crystal, space group, system, method, remark, result
3C-SiC, "F-43m, No. 216", "substitutional Zr on the Si site (Zr_Si), optimal growth conditions for doping, Zr at -2.01 eV and Si at -0.59 eV on a chemical-potential scale where the pure elements are 0", r²SCAN with HSE06 band edges, not checked against measurements, E_form at the VBM (q = 0) 3.52 eV; formation energy with the Fermi level at midgap 3.52 eV
rhombohedral K4Au7Ge2, "R-3m, No. 166", r2SCAN-relaxed structure, PBEsol + Boltzmann transport with a constant mean free path, not checked against measurements, "transverse ordinary magnetoresistance Δρ/ρ0 (three-axis mean, B × mean free path = 100 T·nm) 2.2 %; transverse ordinary magnetoresistance Δρ/ρ0 (three-axis mean, B × mean free path = 1000 T·nm) 49 %; longitudinal orbital magnetoresistance Δρ/ρ at Bℓ = 100 T nm, averaged over three axes 1.3 %; longitudinal orbital magnetoresistance Δρ/ρ at Bℓ = 1000 T nm, averaged over three axes 34 %"
"dehydrated a-SiO2 surface carrying free OH groups (1.4 per nm²) alongside strained, exposed Si atoms", -, "O atom (in CH3O; bonded to C, and to Si of the surface) of reacted SiPh(OMe)3 (split into C8H11O2Si (on O) and CH3O (on Si)), 0.69 nm⁻² coverage", PBEsol ΔSCF on r²SCAN+rVV10 geometries, "its lab check passed, but had no case like this; one small patch, and a learned potential made the glass; the surface is metastable, as it has a lower form; other products may be lower", O 1s XPS peak position on a binding-energy scale zeroed at the adsorbate-free surface's vacuum level and calibrated with one measured line 537.53 eV; oxygen 1s core-electron binding energy shift (ΔCEBE) from the same level in the substrate -0.64 eV
AlCl3 adsorbate on a clean wurtzite ZnO(10-10) slab, -, "undissociated, 0.75 molecules/nm²", RPA@PBEsol//r²SCAN+rVV10, "not checked against measurements; counts from the monomer, though the vapour can be largely dimers", "adsorption energy, defined as E(adsorbate/surface) − E(surface) − E(free adsorbate) -3.31 eV"
a-Si3N4 with 4.3 NH2/nm² and 4.3 NH/nm², -, "tetrakis(ethylmethylamido)hafnium adsorbed, surface cell area 2.33 nm²", ωB97M-V//r²SCAN+rVV10, not checked against measurements; one patch of a glass that a learned potential made; the slab has a lower form, "molecular adsorption energy, E(surface + molecule) − E(surface) − E(molecule) -1.38 eV"
the gas-phase reaction GeCl3(OtBu) → GeCl2(OtBu) + Cl, -, -, r²SCAN-D4//PBE0-D3(BJ), -, bond dissociation enthalpy at 298 K 366.3 kJ/mol
bare m-HfO2(-111) with adsorbed H2, -, "undissociated, 0.76 molecules/nm²", HSE06-D3//r²SCAN+rVV10, -, "adsorption energy, defined as E(adsorbate/surface) − E(surface) − E(free adsorbate) -0.21 eV"
molecular O2 interstitial defect in amorphous GaZnO (Ga/Zn = 1/1), -, "for EF at the CB minimum and a reservoir of O2 gas, at the edge of a void where it settles at charge 0 as triplet O2, one O having zero metal coordination and its partner attached to Zn at 2.39 Å", HISS, "a learned potential made the glass; not checked against measurements, and a related check on crystals missed; without dispersion; one site in one model", formation energy at charge 0 0.61 eV; formation energy at charge -1 -1.03 eV; formation energy at charge -2 -1.96 eV
bare (110) face of molybdenum, -, "MoO2Cl2 adsorbed on a full inhibitor layer of trimethoxy(phenyl)silane (bound by SiPh(OMe)3 → SiC9H13O3* + ½ H2; 1.3 per nm²), less one molecule per cell,, surface cell area 1.54 nm²", transition-state theory on optB88-vdW//r²SCAN+rVV10, not checked against measurements; with estimated vibrations, activation energy for molecular desorption from the Arrhenius equation at 400 °C 4.82 eV; base-10 logarithm of the rate constant for desorption of the intact molecule in s⁻¹ at 250 °C -28.3; base-10 logarithm of the rate constant for desorption of the intact molecule in s⁻¹ at 400 °C -17.9; base-10 logarithm of the rate constant for desorption of the intact molecule in s⁻¹ at 550 °C -11.4
bare a-InGaZnO4 surface, -, "C atom (bonded to 2 H and 2 C; one of 2 alike) of intact adsorbed Ru(EtCp)2, 0.86 nm⁻² coverage", r²SCAN+rVV10, "one small patch, and a learned potential made the glass; a bond of the surface opens", min. C-H bond distance 1.09 Å; longest C–H bond length 1.10 Å; d_min(C–C) 1.50 Å; longest C-C bond distance 1.52 Å; perpendicular height above the outermost heavy atom of the adsorbate-free substrate 3.6 Å
the reaction Ni(CH2CHCH2)(Cp)* → Ni(CH2CHCH2)* + (Cp)* on Ni-terminated δ-Ni2Si(100) (axes b < a < c), -, -, harmonic transition-state theory on r²SCAN+rVV10//rev-vdW-DF2, the same calculation in rev-vdW-DF2 missed its lab check on barriers; the saddle has no imaginary mode on a rigid slab, "log10 of the forward rate constant in s⁻¹ at 200 °C 11.0; log10 of the forward rate constant in s⁻¹ at 300 °C 11.4; log10 of the forward rate constant in s⁻¹ at 400 °C 11.7; log10 of the reverse rate coefficient in s⁻¹ per surface site at 300 °C, for unit coverages of the reacting species 9.5; base-10 logarithm of the reactive sticking coefficient at 300 °C 0.0"
Si dangling bond back-bonded to three Si atoms near the Al2O3/Si(001) interface, -, "0.5 Å into the Si from interface 2, the lower (001) face of Si against Al2O3, total charge 0, reaction: Si• + HF → Si-F + H", r²SCAN+rVV10, "one path at one site in one model; the released atom ends up bonded, not free; an end point may not be fully relaxed; the path dips below its end; the products have a lower arrangement; not checked against measurements", "FS energy referenced to the separated reactants, neutral dangling bond and gas-phase HF -0.76 eV"
P42/nmc-phase Hf0.5Zr0.5O2 with 1.56% O-site vacancies left uncompensated, -, "epitaxial constraint: polar phase (001), biaxial strain 0%, orientation of lowest energy for this phase, 1 SQS, Hf16Zr16O63", r²SCAN+rVV10, -, cell volume normalised by the number of cation sites 33.46 Å^3; mean in-plane stress (tensile positive) 1.1 GPa
gas-phase reaction Ru2Cl4(CO)6 → 2 RuCl2(CO)3, -, -, optB88-vdW//PBE0-D3(BJ), not checked against measurements, ΔH_diss(298 K) 183.1 kJ/mol
the gas-phase dissociation GeH2(OH)2 → GeH2(OH) + OH, -, -, B2GP-PLYP-D3(BJ)//ωB97X-D3(BJ), not checked against measurements, 0 K bond dissociation energy 4.47 eV
HfCl4 adsorbed on bare zinc-blende ZnS(110), -, "coverage 0.82 per nm², intact", HSE06-D3//r²SCAN+rVV10, the same calculation in r2SCAN+rVV10 missed its lab check, "adsorption energy, defined as E(adsorbate/surface) − E(surface) − E(free adsorbate) -1.58 eV"
"Si/θ-TaN(0001) (single adatom, clean Ta-terminated surface)", -, -, rev-vdW-DF2, -, "distance to the closest Ta atom at the energetically most favorable site 2.58 Å; vertical distance above the outermost atom of the clean surface, at the minimum-energy site 1.94 Å; Bader charge at the lowest-energy site -0.62 e; magnitude of the Hirshfeld atomic spin population N↑ − N↓ of the adatom at the minimum-energy site 0.00 μB"
substitutional F at the O site in a-InGaZnO with In:Ga:Zn = 1:3:2, -, at an O position whose bonds measured 1.82 and 1.83 Å to Ga and 1.99 Å to Zn before the defect was introduced, HISS, "a learned potential made the glass; not checked against measurements; one site in one model; the ion has left its site, so it's more like an interstitial near a neutral vacancy", E_CBM - E(+/-) 0.06 eV
adsorbate-free W (110) facet, -, "O atom (in OH; bonded to H, and to 3 W of the surface; one of 2 alike) of reacted H2O2 (split into 2 × OH (on W)), 0.88 nm⁻² coverage", PBEsol ΔSCF on r²SCAN+rVV10 geometries, "its lab check passed, but had no case like this; other products may be lower", "O 1s binding energy (referenced to the Fermi level, calibrated to one measured line) 532.84 eV"
wurtzite-type Al0.67Sc0.33N(0001) capacitor with Zr-terminated ZrN(111) electrodes at zero bias, -, "8 cation planes in the film, cation-ordered with zigzag chains of the minority species, lattice mismatch taken up by straining the rock-salt ZrN, sharp-interface monodomain model", PBEsol on r²SCAN+rVV10 geometries, the same calculation in HSE06 missed its lab check; a band edge may be pinned at the Fermi level, Φn (P pointing away from the interface) 0.62 eV; n-type Schottky barrier with polarisation pointing towards the interface 0.22 eV; Φp (P pointing away from the interface) 2.10 eV; p-type Schottky barrier with polarisation pointing towards the interface 2.50 eV
an adlayer of Cp on Si-terminated tetragonal MoSi2(112), -, 1.24 nm² cell, rev-vdW-DF2, "not checked against measurements; the surface itself rearranges; a forced packing, past saturation", "ΔEf per adsorbate at 5.6 nm^-2 vs. CH4(g) and H2(g), mean 5.97 eV"
Al(acac)I* → Al(acac)* + I* on the Al/Sc-terminated Al3Sc(111) surface, -, acac: acetylacetonate, harmonic transition-state theory on RPBE//rev-vdW-DF2, -, "log10 of the forward rate constant in s⁻¹ at 200 °C 13.0; log10 of the forward rate constant in s⁻¹ at 300 °C 13.1; log10 of the forward rate constant in s⁻¹ at 400 °C 13.1; log10 of the reverse rate coefficient in s⁻¹ per surface site at 300 °C, for unit coverages of the reacting species 6.7"
I in place of one Al atom in the top plane of the Al-terminated γ-TiAl(110) surface, -, indices of the four-atom cell, rev-vdW-DF2, this method missed its lab check on pure metals, "substitution energy of I for Al (I referenced to gas-phase HI minus ½ H2, Al to solid Al) -0.85 eV; segregation energy relative to the equivalent site 5.5 Å below the surface (negative if this site is favored) -3.01 eV"
AlN, -, "interstitial Li (Li_i), ground-state configuration along the migration path", DFT (r2SCAN), not checked against measurements, "relaxation volume for q = +1, EF at the VBM 4.3 Å^3; trace of the relaxation volume tensor for q = +1, EF at the CBM 11.0 Å^3"